Calculated properties

GGA-PBE predicts that LaYO3 [No. 156] (+2.4% biaxial strain in the (0001) plane, other dimensions held) has a softest optical mode frequency at q = 0 (negative if unstable) of 105.5 cm^-1, a mean electronic dielectric constant ε_∞ of 4.599 and a polarization-averaged long-wavelength refractive index of 2.145.
DFT-LDA gives Cu3Se2 [P-421m] an electronic density of states near the Fermi level (within about 0.2 eV) of 0.800 states/eV per atom.